We ran r2SCAN meta-GGA on the (110) surface of ScAu3 (space group I4/mmm) and found that its E_surf is 1.3 J m-2.
We ran r2SCAN meta-GGA on a (100)-oriented surface of Ba2Sr4Ge3N4 (space group Ccce) and found that its E_surf is 0.3 J m-2.
When a (001)-oriented surface of Tl4SrTe3 (space group I4/mcm) is calculated with r2SCAN meta-GGA (remark: may be polar), the E_surf is 0.4 J m-2.
We ran r2SCAN meta-GGA on a (101)-oriented surface of SnMoO4 (space group Pnna) and found that its E_surf is 0.2 J m-2.
When a (150)-oriented surface of Sr3Bi2O (space group Cmcm) is calculated with r2SCAN+rVV10, the E_surf is 0.6 J m-2.
We ran r2SCAN meta-GGA on a (12-30)-oriented surface of Dy3GaSn4 (space group P-6) and found that its E_surf is 0.8 J m-2.
When a (201)-oriented surface of Ge5P6 (space group C2/m) is calculated with r2SCAN meta-GGA, the E_surf is 0.2 J m-2.
When a (0001)-oriented surface of Na2LiTaNb2O6 (space group R3m) is calculated with r2SCAN meta-GGA, the E_surf is 1.0 J m-2.
We ran r2SCAN+rVV10 on the (10-11) surface of Hg2Sn (space group P-3m1) (remark: perhaps lowered by a distortion) and found that its E_surf is 0.4 J m-2.
When a (10-14)-oriented surface of gadolinium oxide (space group R-3c) is calculated with r2SCAN meta-GGA, the E_surf is 1.3 J m-2.
When a (01-12)-oriented surface of CuScS2 (space group P3m1) is calculated with r2SCAN meta-GGA, the E_surf is 0.6 J m-2.
We ran r2SCAN meta-GGA on a (131)-oriented surface of LiIn2Ga4 (space group Fmmm) and found that its E_surf is 0.6 J m-2.
We ran r2SCAN meta-GGA on a (111)-oriented surface of Ca6Sn2NF (space group Fm-3m) (remark: may be polar) and found that its E_surf is 0.8 J m-2.
We ran DFT (PBEsol) on a (211)-oriented surface of Sr2Re2O9 (space group P4/nmm) (remark: perhaps lowered by a distortion) and found that its E_surf is 0.4 J m-2.
When the (10-11) surface of Ag2Te3 (space group R-3m) is calculated with r2SCAN+rVV10, the E_surf is 0.5 J m-2.
We ran r2SCAN meta-GGA on a (10-11)-oriented surface of PdPtSi (space group P-62m) and found that its E_surf is 1.7 J m-2.
We ran r2SCAN+rVV10 on a (001)-oriented surface of SnONH (space group Pnma) and found that its E_surf is 1.4 J m-2.
When a (121)-oriented surface of orthorhombic cadmium metastannate is calculated with r2SCAN meta-GGA, the E_surf is 1.4 J m-2.
When a (2-1-12)-oriented surface of SrFe4O7 (space group P312) is calculated with r2SCAN meta-GGA (remark: perhaps lowered by a distortion), the E_surf is 1.2 J m-2.
When a (201)-oriented surface of RaPbF6 (space group Cmme) is calculated with r2SCAN meta-GGA, the E_surf is 0.3 J m-2.
When the (321) surface of Mo4ReSi3 (space group I4/mcm) is calculated with r2SCAN meta-GGA, the E_surf is 2.5 J m-2.
When a (0001)-oriented surface of CoCrO3 (space group R-3) is calculated with r2SCAN meta-GGA, the E_surf is 1.9 J m-2.
When a (01-15)-oriented surface of HfTaCN (space group R-3m) is calculated with r2SCAN meta-GGA, the E_surf is 1.9 J m-2.
When a (010)-oriented surface of IrPtP4 (space group P21/c) is calculated with r2SCAN meta-GGA, the E_surf is 1.8 J m-2.